Simulation summary

Calculations on tetragonal Cd₃Mg₂S₂Te₃ [#119] with DD-r2SCANH yield a calculated bandgap of 2.44 eV.
With r2SCAN meta-GGA, we obtain for an In-for-Zn substitution (In_Zn) (next to 2 Pt and 1 Zn) in orthorhombic PtY₂Zn₃ [#25] (1-in-24 replacement) a ΔE_sub of 0.17 eV.
With DFT-LDA, we obtain for monoclinic C₆HfNb₂Ti₃ [#12] a mean density of states in a window of roughly ±0.4 eV centred on EF of 0.278 states/eV per atom.
Calculations on triclinic Al₃As₃InSb [#1] with r2SCAN meta-GGA yield a calculated bandgap of 1.25 eV.
With DFT (PBEsol), we obtain for cubic NSm [#225] a bulk modulus B0 of 140 GPa.
With r2SCAN+SOC, we obtain for orthorhombic BaInP(100) [#62] (15.2 Å slab) a vacuum work function of 3.52 eV.
With HSE06 hybrid DFT, we obtain for a neutral Pt vacancy (next to 4 Ag and 8 Pt) in Pt3Ag5 [P4/mmm] (32-atom cell, Pt-rich) (remark: doubtful: it includes the strain energy of another functional's geometry) a ΔEf of 0.90 eV.
Calculations on tetragonal Al₃Pt₂Ru₂Ti(110) [#99] (8.7 Å slab) with HSE06 hybrid DFT yield a vacuum work function of 4.66 eV.